Calculated properties

Crystal  Case  Functional  B(central)–N(leaving) Wiberg index  q_IAO(central B) [e]  Leaving N atom charge (IAO) [e]
fifth transition state in the aqueous cleavage of the B-N bond of B(NH2)2-NHB(NH2)2 (a cluster model of boron nitride) by HF with H3O⁺  3 further explicit waters, etchant at 1 mol/L, its parts already together, associative path; at this point: B-N breaks  ωB97M-V/SMD//B3LYP-D4  0.13  0.95  -0.81